Simulation summary

Crystal & Space group & Functional & Result \\
\hline
calcium silver germanide (CaAg$_2$Ge) & Cmc2$_1$ & DFT (r2SCAN) & interband ε2 (0.5 eV) 15; interband ε2 (0.75 eV) 12; interband ε2 (1 eV) 13; interband ε2 (1.25 eV) 24; interband ε2 (1.5 eV) 35; interband ε2 (2 eV) 22 \\
ZrNb3 & Immm & DFT (r2SCAN) & interband ε2 (3 eV) 17; interband ε2 (5 eV) 15 \\